Simulation summary

Q: What does HSE06+BSE give for MgPb2S2Se in I4/mmm?
A: The median photon energy of the optical transitions is 3.470 eV.

Q: What does WC give for α-sodium metaaluminate in R-3m, No. 166?
A: The median photon energy of the optical transitions is 11.98 eV.

Task: estimate the EV93 result for rhombohedral YRbO2 in R-3m, No. 166.
Answer: median photon energy of the optical transitions 8.778 eV

Q: What does mBEEF give for cubic Cs2TiTeO6 in Fm-3m, No. 225?
A: The median photon energy of the optical transitions is 4.520 eV.

Q: What does r2SCAN+rVV10 give for orthorhombic SnZnSe2 in Pmmn, No. 59?
A: The median photon energy of the optical transitions is 2.728 eV.

Task: estimate the DFT-r2SCAN result for Cs2TiF6 in Fm-3m.
Answer: median photon energy of the optical transitions 13.00 eV

Q: What does DFT-PBEsol give for tetragonal KNaRb2Se2 in P4mm, No. 99?
A: The median photon energy of the optical transitions is 4.770 eV.

Q: What does mBJ give for KInF2Cl2 in P4/mmm?
A: The median photon energy of the optical transitions is 13.00 eV.